Compound & Symmetry & Functional & Remark & Result \\
\hline
rubidium gadolinium oxide (Rb3GdO3) & Cmcm & r²SCAN & - & maximum atomic magnetic moment μ_max 6.78 μB; saturation magnetization 0.00 T; FM stabilisation energy against the most favourable competing order -2 meV per magnetic atom \\
BaFe(SO4)2 & C2/m & r²SCAN+U & - & maximum atomic magnetic moment μ_max 3.46 μB; saturation magnetization 0.00 T; FM stabilisation energy against the most favourable competing order -1 meV per magnetic atom \\
LaCoPH & P4/nmm & r²SCAN & the magnetic order is undecided & maximum atomic magnetic moment μ_max 0.72 μB; saturation magnetization 0.12 T; magnitude of the spin polarisation P at the Fermi energy 5 %; FM stabilisation energy against the most favourable competing order 1 meV per magnetic atom \\
Fe3O4F & P-1 & r²SCAN+U & - & maximum atomic magnetic moment μ_max 3.90 μB; saturation magnetization 0.64 T; FM stabilisation energy against the most favourable competing order -252 meV per magnetic atom \\